{"formula": "Sc5GaN6", "sg": "C2/m", "case": "biaxially strained by +3% in the (001) plane, cell otherwise fixed", "xc": "GGA-PBEsol", "effective mass of electrons [m₀]": 0.29}
{"formula": "3R-tungsten(IV) sulfide", "case": "shear strain of +1.5% between the [1-100] and [11-20] directions", "xc": "rev-vdW-DF2", "remark": "doubtful", "effective mass of electrons [m₀]": 0.56}
{"formula": "InAlPAs", "sg": "P3m1", "case": "+3% uniaxial strain along [1-100], other dimensions held", "xc": "r2SCAN+D3(BJ)", "effective mass of electrons [m₀]": 0.14}
{"formula": "SrPdO3", "sg": "P6_3/mmc", "case": "at the lattice parameters of BaPdO3", "xc": "r²SCAN", "effective mass of electrons [m₀]": 1.12}
{"formula": "beta-NaFeO2-type zinc germanium dinitride", "case": "ε_[100] = +2.25%, uniaxial", "xc": "mBJ", "effective mass of electrons [m₀]": 0.24}
{"formula": "Mg2CdZnO4", "sg": "P3m1", "case": "biaxially strained by +1.2% in the (0001) plane", "xc": "vdW-DF-cx", "remark": "doubtful: the differences between the cells may be largely numerical noise or rounding", "effective mass of electrons [m₀]": 0.24}
{"formula": "GeTiO3", "sg": "P4mm", "case": "8 GPa", "xc": "HSEsol", "effective mass of electrons [m₀]": 0.36}
{"formula": "Sr2AlNbO6", "sg": "Fm-3m", "case": "+0.75% biaxial strain in the (111) plane", "xc": "GGA-PBEsol", "remark": "doubtful: the result may have an error that comes from the set-up or the analysis", "effective mass of electrons [m₀]": 0.88}
{"formula": "silicon(IV) oxide", "sg": "P6_322", "case": "ε_[1-100] = -3%, uniaxial", "xc": "SCAN", "remark": "doubtful: the cells may differ in a second way, such as a distortion that only some of them made, so their differences needn't come from the stated change", "effective mass of electrons [m₀]": 0.56, "experimental value": "SiO2 (amorphous): electron mass 0.5 m_e (film, tunnelling effective mass, thermally grown thin oxide, Fowler-Nordheim tunnelling)"}
{"formula": "BaLaPSe", "sg": "R3m", "xc": "r²SCAN", "effective mass of electrons [m₀]": 0.38}
{"formula": "C16H4I4N4", "sg": "P-1", "xc": "MVS", "remark": "doubtful", "effective mass of electrons [m₀]": 4.72}
{"formula": "CaFeCl5", "sg": "C2/c", "xc": "r²SCAN", "remark": "not the ground state; doubtful", "effective mass of electrons [m₀]": 1.18}
{"formula": "C6H4S4", "sg": "P2_1/c", "case": "6 GPa", "xc": "PBEsol+D3(BJ)", "effective mass of electrons [m₀]": 0.93}
{"formula": "K3SbO4", "sg": "P-43n", "case": "biaxially strained by -1.5% in the (001) plane", "xc": "SCAN", "effective mass of electrons [m₀]": 0.49}
{"formula": "H3CdSBr3", "sg": "P1", "xc": "HLE16", "effective mass of electrons [m₀]": 0.45}
{"formula": "tricesium hexafluoroscandate", "sg": "Fm-3m", "case": "at the lattice parameters of Cs3TbF6", "xc": "mTASK", "remark": "doubtful", "effective mass of electrons [m₀]": 7.83}